Crystal & Space group & Case & Method & Remark & Result \\
\hline
Mo(CH$_2$CHCH$_2$)$_4$ + Al(CH$_3$)$_3$ → Mo(CH$_2$CHCH$_2$)$_3$(CH$_3$) + Al(CH$_2$CHCH$_2$)(CH$_3$)$_2$ (gas-phase ligand exchange) & - & - & PBE0-D3(BJ)//ωB97X-D3(BJ) & not checked against measurements; part of the path wasn't followed, so the barrier may be higher & activation enthalpy at 298 K (from separated reactants, singlet path) 69.8 kJ/mol \\
monoclinic ZrO$_2$ & P2$_1$/c & Al$_\text{Zr}$–Ge$_\text{Zr}$ center, charge 0, spin 1/2, about C1 symmetry, nucleus: Zr with 7 O at 2.03 to 2.29 Å, 2.21 Å from the atom with the most spin & HSE06 hybrid DFT & a lower, rearranged state exists; the isotropic part is numerically unsure by about 3 MHz; the isotropic part lacks core polarization & principal ⁹¹Zr hyperfine value (smallest in size) 2.25 MHz; principal ⁹¹Zr hyperfine value (middle in size) 4.72 MHz; principal ⁹¹Zr hyperfine value (largest in size) 5.40 MHz \\
AlN & P6$_3$mc & decohesion at a (10$\bar{1}$0) layer of silicon atoms substituting for aluminum, wurtzite structure, 1.62 Si per nm² or 1 per 4 primitive cells of the plane, neutral cell, cut between atomic planes 1.79 Å apart, with Al and N outermost on both sides & r2SCAN meta-GGA & on a k-mesh that may miss the band edges & calculated band gap (at a rigid opening of 2.2 Å) 0.38 eV \\
11.2 F/nm² adsorbed on the initially bare 4H-SiC (11$\bar{2}$0) surface & - & 1.07 nm² cell & HSE06//r2SCAN+rVV10 & a rebuilt layer, which a real surface needn't reach; r2SCAN+rVV10 missed its lab check on level shifts & highest occupied level of the slab's upper half (relative to vacuum) -7.02 eV; lowest unoccupied level of the slab's upper half (relative to vacuum) -5.25 eV \\
In2O3 (Ia-3) with Mo on 3.12% of the In sites (9.5×10²⁰ cm⁻³) & - & periodic array of neutral dopants, site beside 6 O, at the undoped r2SCAN lattice, site symmetry -3, no spin-orbit coupling & TASK on r2SCAN geometries & not checked against measurements; another form is close in energy, and other methods may prefer it & mean energy of the minority-spin Mo d level in the conduction band (above the valence band edge) 6.23 eV; bottom of the minority-spin Mo d level in the conduction band (above the valence band edge) 5.98 eV; top of the minority-spin Mo d level in the conduction band (above the valence band edge) 6.57 eV; filling of the minority-spin Mo d level in the conduction band 0.0 %; share on Mo of the minority-spin Mo d level in the conduction band 54 % \\
NH$_2$* → NH* + H* on Mo(321) at a NH precoverage of 14.4 nm⁻² & - & 1.11 nm² cell & RPBE//rev-vdW-DF2 & not checked against measurements; the search may have missed a lower arrangement of the layer & reaction energy (each species adsorbed separately) 0.13 eV \\
splitting of Rh(CH$_2$CHCH$_2$)$_2$(CH$_2$CHCH)* into co-products Rh(CH$_2$CHCH$_2$)$_2$* and CH$_2$CHCH* on the (100) face of rhodium & - & - & optB88-vdW//rev-vdW-DF2 & this method puts whole depositions too far uphill; a bond is so stretched that an adsorbate may be little more than its pieces & reaction energy (each species adsorbed separately) -0.29 eV \\
gas-phase dissociative ionization e⁻ + Nb(SiMe3)Cl4 → NbCl4⁺ + SiMe3 + 2 e⁻ & - & - & ωB97M-V//ωB97X-D3(BJ) & not checked against measurements & thermochemical threshold energy at 0 K 9.54 eV \\
clean (100) surface of TiN & - & surface Ti atom (bonded to H and 5 N; level with the adsorbate-free surface's top heavy atom) beside the adsorbed product of the step H2O → OH* + H* (H2O dissociates at a bond to H), coverage 0.86 per nm² & RPBE ΔSCF on r2SCAN+rVV10 geometries & its lab check passed, but had no case like this; the product may have lower forms & core-level Ti 2p3/2 binding-energy shift (relative to the substrate's own line) 0.16 eV \\
reaction SiH3N(CH3)2* → N(CH3)2* + SiH3* on Ni/Si-terminated NiSi(111) precovered with 1.9 dmap per nm² & - & 1.54 nm² cell, dmap: 1-dimethylamino-2-propoxide & optB88-vdW//rev-vdW-DF2 & the same calculation in rev-vdW-DF2 missed its lab check on clean surfaces' barriers; an adsorbed state may be short-lived; the layer has a lower arrangement that the search missed & activation barrier from the adsorbed reactant 0.42 eV \\
surface reaction CpAl(N(CH$_3$)$_2$)2(ads) → Al(N(CH$_3$)$_2$)2(ads) + Cp(ads) on Al/Ru-terminated RuAl(110) & - & - & harmonic transition-state theory on r2SCAN+rVV10//rev-vdW-DF2 & the same calculation in rev-vdW-DF2 missed its lab check on barriers; an adsorbate's ring lies on the surface, and has nearly left its metal; the slab's lower magnetic state isn't used & log10 of the forward rate constant in s⁻¹ (200 °C) 6.8; log10 of the forward rate constant in s⁻¹ (300 °C) 8.1; log10 of the forward rate constant in s⁻¹ (400 °C) 9.1 \\
(100)-oriented Si slab with a 2×1 reconstruction and every dimer atom singly terminated by F & - & one impact of a neutral 25 eV Kr atom, incident along the normal, on a line that passes 1.31 Å from Si 2.5 Å below the top and 0.63 Å from Si 3.9 Å below the top, slab at 0 K, depths below the host's highest atom, negative above it & r2SCAN molecular dynamics & one trajectory, not a mean & depth of the projectile (at 636.2 fs) 1.90 Å \\
combined attack by H$_3$PO$_4$(aq) and H$_3$O⁺(aq) on the SiON model cluster Si(OSiH$_3$)$_2$(NH$_2$)-NHSiH$_3$ with rupture of the Si–N bond & - & 3 further explicit waters, etchant at 1 mol/L, its parts already together, associative path & PBE0-D3(BJ)/SMD//B3LYP-D4 & this method missed its lab check; the change with temperature is unreliable; probably overstates the barrier, as another protonated group would leave first; ωB97M-V's Si-N barriers are far below those from measured etch rates & log10 of the Eyring rate per bond in s⁻¹ (80 °C, 1 mol/L of preassociated etchant) 9.7; log10 of the Eyring rate per bond in s⁻¹ (160 °C, 1 mol/L of preassociated etchant) 9.7 \\
amorphous InGaZnO4 (cooled at 3 K/ps) & - & In atom (neighbours O at 2.09, 2.12, 2.14, 2.19, 2.21 and 2.47 Å; nearest metal Zn at 2.80 Å), defect-free, quenched sample 6 & r2SCAN ΔSCF & not checked against measurements; a learned potential made the glass & core-level In 3d binding-energy shift (relative to its element's mean in the defect-free film) -0.27 eV \\
calcium-doped Hf$_{0.5}$Zr$_{0.5}$O$_2$, antipolar orthorhombic phase (Pbca), 6.25% of cation sites doped, 3.12% of oxygen sites vacant as compensation & - & clamped to the polar phase's (111) plane at -2% biaxial strain, in its own lowest orientation, one quasi-random Hf15Zr15Ca2O62 cell & DFT (PBEsol) & not checked against measurements & energy relative to the polar Pca21 film -20.3 meV per formula unit \\
gas-phase reaction Cu(iPr-amd) + NH$_2$ → Cu(CH$_3$CH(CH$_2$)NC(CH$_3$)NCH(CH$_3$)CH$_3$) + NH$_3$ & - & iPr-amd: N,N'-diisopropylacetamidinate & PW6B95-D3(BJ)//ωB97X-D3(BJ) & the same calculation in ωB97M-V missed its lab check on activation energies; the saddle lies below the separated products & activation enthalpy at 298 K (from separated reactants, doublet path) -67.2 kJ/mol \\
an As vacancy near the interface of pseudomorphic In0.5Ga0.5As on InP(001) & - & 3.7 Å into the In0.5Ga0.5As from interface 1, at a site bonded to 2 Ga + 2 In & HSE06 hybrid DFT & one site in one model; one charge is only metastable; not converged with the cell's size; this method missed its lab check; includes rebonding & mass-weighted displacement ΔQ between the charge states (+1/-1) 12.3 amu^½ Å \\
gas-phase dissociation Pt(CO)3(NMe3) → Pt(CO)3 + NMe3 & - & - & r2SCAN-D4//ωB97X-D3(BJ) & not checked against measurements & bond dissociation energy at 0 K 0.52 eV \\
hydroxylated anatase TiO$_2$(001) with 4.7 terminal OH/nm² & - & reaction O-H* + TiI4 → O-TiI3* + HI (first ligand exchange), 1.28 nm² cell & transition-state theory on rev-vdW-DF2//r2SCAN+rVV10 & r2SCAN+rVV10 missed its lab check on barriers; a lower path may exist; the products lie above the transition state; the saddle may be that of another motion & log10 of the rate constant of crossing the barrier in s⁻¹ (from an intermediate, 300 °C) 5.7; log10 of the rate constant of crossing the barrier in s⁻¹ (from an intermediate, 400 °C) 6.9 \\
zinc-blende CdTe & F-43m & interstitial H next to interstitial H, charge 0, D2d symmetry, local vibrational mode: the 2nd highest of 5, mainly a rattling of the whole H2 molecule, 2-fold degenerate & r2SCAN meta-GGA & - & share of the mode's kinetic energy (on one of the defect's two H) 0.50; share of the mode's kinetic energy (on the other of the defect's two H) 0.49 \\
clean Ge(111)-2×2 with adatoms & - & neutral Te atom on Ge's site, 1.66 nm² cell & r2SCAN+rVV10 & includes a rearrangement of the surface & mean length of the Te atom's bonds to the host (in an adatom's place) 2.93 Å; mean length of the Te atom's bonds to the host (in the top atomic layer (a site that bears an adatom)) 2.85 Å; mean length of the Te atom's bonds to the host (in the top atomic layer (a threefold site)) 2.67 Å; mean length of the Te atom's bonds to the host (in the second atomic layer) 2.76 Å; mean length of the Te atom's bonds to the host (in the third atomic layer) 2.69 Å; mean length of the Te atom's bonds to the host (in the sixth atomic layer) 2.79 Å \\
interstitial La atom in densified a-SiO$_2$ & - & charge +2, mean over cells' lowest sites & r2SCAN meta-GGA & the glass is a bond-switching model & Bader charge of La 2.02 e; net spin moment 1 μB \\
HfO$_2$ (polar orthorhombic, No. 29) doped with Ca and Mo on 3.12% and 3.12% of the cation sites respectively & - & stress-free, one quasi-random Hf30CaMoO64 cell, lowest unconstrained path found for polarization reversal in 32 formula units & DFT (PBEsol) & not checked against measurements & switching barrier 43.5 meV per formula unit \\
vitreous Zr$_2$Al$_2$O$_7$ & - & one Kr atom, at one cell's lowest site, centred 1.96 Å from the nearest atom of the undisturbed glass, closest contact Kr to O 2.68 Å, at rest & r2SCAN+rVV10 & a learned potential made the glass; bonds of the glass change & Bader charge of Kr -0.01 e; largest displacement of an atom of the glass 0.85 Å; strain energy of the glass 0.78 eV \\